With HSE06, we obtain for the point defect Au_Al in alpha-alumina (R-3c, rhombohedral) (charge +1, spin 1/2, about C1 symmetry, nucleus: O with 3 Al at 1.84 to 2.00 Å and 1 Au at 2.16 Å, 2.16 Å from the atom with the most spin) (remark: the sign means little, as η is near 1) a quadrupolar coupling constant χ of oxygen-17 of 3.05 MHz and an EFG asymmetry (V_xx − V_yy)/V_zz of 0.95.
Calculations on the reaction SiHCl₃* → SiCl₃* + H* on Ru/Si-terminated CsCl-type RuSi(110) with 16.5 Ru per nm² preadsorbed (0.97 nm² cell) with harmonic transition-state theory on RPBE//rev-vdW-DF2 (remark: the program warned about an electronic state; an adsorbed state may be short-lived; it may split as it lands; the saddle is mainly another motion than the bond's breaking; may be too fast, as any rise to the separated fragments isn't counted; the reactant is unbound in this method, so this means little) yield a 200 °C forward rate constant, log10(k/s⁻¹) of 13.0, a 300 °C forward rate constant, log10(k/s⁻¹) of 12.9 and a 400 °C forward rate constant, log10(k/s⁻¹) of 12.8.
With RPBE, we obtain for an ordered alloy formed by replacing 1 out of every 16 Ge atoms with C in germanium (Fd-3m, cubic) (neutral Ge15C cell of symmetry F-43m, in tension along [111], other stresses relaxed) (remark: not checked against measurements; earlier instabilities weren't tested) a theoretical tensile strength, taken at the first true-stress peak of 8.07 GPa, an engineering strain at the peak of the tensile stress–strain curve of 16.9 % and an ideal tensile strength change (σ_alloy − σ_host)/σ_host of -26.0 %.
Calculations on Hg on Si's site in zinc-blende SiGe (F-43m) (an ordered alloy, charge -1, spin 1/2, about Cs symmetry, nucleus: Ge with 4 Si at 2.39 to 2.40 Å, 3.82 Å from the atom with the most spin) with PBEsol on HSE06 geometries (remark: sensitive to the k-mesh; the isotropic part lacks core polarization) yield an isotropic ⁷³Ge hyperfine constant of -5.83 MHz and a ⁷³Ge dipolar hyperfine constant T (A∥ = a_iso + 2T) of -1.58 MHz.
Calculations on a Si atom (bonded to 2 O at 1.67 Å, 1 B at 1.95 Å and 1 Si at 2.39 Å; bonded to the added B; 0.4 Å into the amorphous SiO2 from the interface) at a Si dangling bond (backed by three Si, a centre of the Pb family) with B in place of the Si (charge -1; spin moment 1 μB; 1.1 Å into the Si from the interface) in a stack of SiO2 on Si(001) (model 3) with r2SCAN ΔSCF on HSE06 geometries (remark: atoms' shifts narrowly missed their lab check; one small model of the interface; the mean of any spin-split line; the frozen core made Si's shifts 12% too large in test molecules) yield a Si 2p BE shift vs. the same atom without the defect of -0.78 eV.
Calculations on HCOOH(ads) → COOH(ads) + H(ads) on acetylacetonate-covered Ru(0001) (2.5 ligands/nm²) (1.59 nm² cell, acac: acetylacetonate) with optB88-vdW//rev-vdW-DF2 (remark: the same calculation in rev-vdW-DF2 missed its lab check on clean surfaces' barriers; the saddle is mainly another motion than the bond's breaking; the clean surface's cell may differ in width) yield a ΔE_TS relative to the clean surface (gas-phase reference for both) of 0.03 eV.
Calculations on a surface N atom (bonded to 3 Al, and to Hf of the adsorbate; level with the adsorbate-free surface's top heavy atom) beside reacted Hf(NEtMe)4 (split into C9H24HfN3 (on Al and N) and C3H8N (on Al)) on clean AlN(10-10) surface (coverage 0.59 per nm²) with r2SCAN+rVV10 (remark: other products may be lower) yield a min. N-Al bond distance of 1.88 Å, a longest N–Al bond of 1.90 Å and a surface–adsorbate N–Hf bond length of 2.14 Å.
With HISS, we obtain for the point defect B_Si in hafnon (hafnium silicate) (net spin 2 μB at charge +1 and 1 μB at charge 0) (remark: the same atoms are lower as another defect; this method missed its lab check) a transition level ε(+1/0) measured from the VBM of 1.22 eV and a transition level ε(+1/0) measured down from the CBM of 6.99 eV.